First-principles data

At the DFT-r2SCAN level, an In atom (neighbours O at 2.01, 2.11, 2.17, 2.19 and 2.20 Å; nearest metal In at 3.13 Å; 2.55 Å from the defect) at interstitial H (charge +1; as a hydroxyl; nearest metals In at 2.5 Å, Zn at 2.6 Å, In at 2.6 Å, Zn at 2.7 Å and Ga at 2.9 Å) in low-density amorphous structure of InGaZnO4 at 5.53 grams per cubic centimetre (remark: such values missed their lab check, which had only other elements; a learned potential made the glass; includes a lasting rearrangement of the glass; the sign means little, as η is near 1) shows a quadrupole coupling C_Q of ¹¹⁵In of -328 MHz and a field-gradient asymmetry η of 0.90.